| formula | system | method | remark | result |
|---|---|---|---|---|
| amorphous InGaZnO4 of low density (5.53 g/cm³) | O atom (bonded to 1 In, 1 Ga and 1 Zn at 1.82 to 2.08 Å), defect-free, quenched sample 7 | r2SCAN with semicore states | such values missed their lab check; a learned potential made the glass; the sign means little, as η is near 1 | electric quadrupole coupling constant C_Q of the O-17 nucleus -4.48 MHz |
| amorphous In-Ga-Zn oxide (In:Ga:Zn = 2:2:1) | O atom (bonded to 2 In and 1 Ga at 1.80 to 2.12 Å) (the lower in coupling of 2 such), defect-free, quenched sample 2 | HSE06 on r2SCAN geometries | such values missed their lab check; a learned potential made the glass | electric quadrupole coupling constant C_Q of the O-17 nucleus -3.80 MHz |
| a-Ga2O3 | O atom (bonded to 3 Ga; 3.04 Å from the defect) at interstitial H (charge -1; as a hydroxyl; nearest metals Ga at 2.6 Å, Ga at 2.6 Å, Ga at 2.8 Å, Ga at 2.9 Å and Ga at 3.1 Å) | HSE06 on r2SCAN geometries | such values missed their lab check; a learned potential made the glass; metals trap two of the electrons, and in HSE06 such forms are almost never as stable as charge +1; includes a lasting rearrangement of the glass; the sign means little, as η is near 1 | electric quadrupole coupling constant C_Q of the O-17 nucleus 5.62 MHz |
| amorphous In-Ga-Zn oxide (In:Ga:Zn = 1:1:4) | O atom (bonded to 2 In and 2 Zn at 2.01 to 2.17 Å), defect-free, quenched sample 3 | LAK on r2SCAN geometries | such values missed their lab check; a learned potential made the glass | electric quadrupole coupling constant C_Q of the O-17 nucleus -3.33 MHz |
| amorphous indium-zinc oxide (1:1 In:Zn) | O atom (bonded to 3 In at 2.03 to 2.11 Å), pristine structure from quench run 4 | DFT (r2SCAN) | such values missed their lab check; a learned potential made the glass | electric quadrupole coupling constant C_Q of the O-17 nucleus 5.04 MHz; EFG asymmetry parameter η 0.20 |
| amorphous multicomponent oxide with In, Ga and Zn cations in a mole ratio of 1:3:2 | O atom (bonded to 2 In and 2 Ga; 3.28 Å from the defect) at interstitial H (charge -1; as a hydroxyl; nearest metals Ga at 2.4 Å, Zn at 2.7 Å, Ga at 2.9 Å, In at 3.1 Å and In at 3.2 Å) | DFT (r2SCAN) | such values missed their lab check; a learned potential made the glass; metals trap two of the electrons, and in HSE06 such forms are almost never as stable as charge +1; includes a lasting rearrangement of the glass | electric quadrupole coupling constant C_Q of the O-17 nucleus -2.03 MHz; EFG asymmetry parameter η 0.55 |
| amorphous indium-gallium oxide (2:1 In:Ga) | O atom (bonded to 2 In and 1 Ga; 3.16 Å from the defect) at an O vacancy holding one H (charge +1; as H on metal; the missing O was bonded to 1 In and 2 Ga; nearest metals Ga at 2.1 Å, Ga at 2.5 Å, In at 3.1 Å, Ga at 3.2 Å and Ga at 3.6 Å) | HSE06 on r2SCAN geometries | such values missed their lab check; a learned potential made the glass | electric quadrupole coupling constant C_Q of the O-17 nucleus 5.07 MHz |
| amorphous multicomponent oxide with In, Ga and Zn cations in a mole ratio of 1:1:2 | O atom (bonded to 3 In and 1 Zn at 1.97 to 2.33 Å), pristine structure from quench run 4 | r2SCAN with semicore states | such values missed their lab check; a learned potential made the glass | electric quadrupole coupling constant C_Q of the O-17 nucleus 1.85 MHz |